{"compound": "Ca₂ZnO₃", "space_group": "Immm, no. 71", "method": "EV93", "effective mass of electrons [m₀]": 0.40}
{"compound": "Ge₄SSe₂Te", "space_group": "C2/m, no. 12", "method": "HSE06", "remark": "doubtful", "effective mass of electrons [m₀]": 0.11}
{"compound": "Li₂ScBiTe₄", "space_group": "P2/m, no. 10", "method": "rMS-RPBEl", "remark": "doubtful", "effective mass of electrons [m₀]": 0.67}
{"compound": "Na2BiInSe4", "space_group": "P2/m", "method": "r2SCAN", "effective mass of electrons [m₀]": 0.20}
{"compound": "scandium niobate", "space_group": "I4₁/a, no. 88", "method": "r2SCAN", "effective mass of electrons [m₀]": 1.84}
{"compound": "gallium vanadate", "space_group": "C2/m, no. 12", "method": "r2SCAN", "remark": "doubtful", "effective mass of electrons [m₀]": 1.93}
{"compound": "BeAg₂GeSe₄", "space_group": "I-4, no. 82", "method": "HISS+SOC", "effective mass of electrons [m₀]": 0.17}
{"compound": "ScAl₅N₆", "space_group": "P3m1, no. 156", "method": "LAK", "effective mass of electrons [m₀]": 1.01}
{"compound": "NaAlSnO4", "space_group": "I-4", "method": "HSE06", "effective mass of electrons [m₀]": 0.46}
{"compound": "Na3TlI4", "space_group": "Cmmm", "method": "PBEsol", "remark": "doubtful", "effective mass of electrons [m₀]": 0.46}
{"compound": "Cd₂Mg₂S₃Se", "space_group": "R3m, no. 160", "method": "SCAN+rVV10", "effective mass of electrons [m₀]": 0.21}
{"compound": "SrHfIrAl", "space_group": "F-43m, no. 216", "method": "HSE03", "effective mass of electrons [m₀]": 0.73}
{"compound": "Cs₂MgI₃Cl", "space_group": "Immm, no. 71", "method": "r2SCAN", "effective mass of electrons [m₀]": 0.44}
{"compound": "LiScTe₂", "space_group": "R-3m, no. 166", "method": "LDA (VWN)", "effective mass of electrons [m₀]": 0.52}
{"compound": "Ra₂TlTaO₆", "space_group": "Fm-3m, no. 225", "method": "r2SCAN", "effective mass of electrons [m₀]": 0.34}
{"compound": "Mg₂HgZnTeSe₃", "space_group": "Pmm2, no. 25", "method": "LDA", "effective mass of electrons [m₀]": 0.10}
{"compound": "Pb₂Sn₂Se₂TeS", "space_group": "Pmm2, no. 25", "method": "vdW-DF2", "effective mass of electrons [m₀]": 0.18}
{"compound": "SnSiSe4", "space_group": "I-4", "method": "PBEsol", "remark": "doubtful", "effective mass of electrons [m₀]": 0.24}
{"compound": "MgTiSe₃", "space_group": "R-3, no. 148", "method": "GLLB-SC", "effective mass of electrons [m₀]": 1.12}
{"compound": "Y₂SH₄", "space_group": "R-3m, no. 166", "method": "HSE06", "effective mass of electrons [m₀]": 0.49}
{"compound": "KNa₂N₉", "space_group": "C2/m, no. 12", "method": "PBEsol", "remark": "doubtful", "effective mass of electrons [m₀]": 1.23}
{"compound": "PdTeO₃", "space_group": "P2₁/m, no. 11", "method": "LDA (VWN)", "effective mass of electrons [m₀]": 0.71}
{"compound": "SrBiBS₄", "space_group": "C2/m, no. 12", "method": "rev-vdW-DF2", "remark": "doubtful", "effective mass of electrons [m₀]": 0.45}
{"compound": "KLa₂TaS₄O₂", "space_group": "P-1, no. 2", "method": "r2SCAN+D3(BJ)-ATM", "effective mass of electrons [m₀]": 0.77}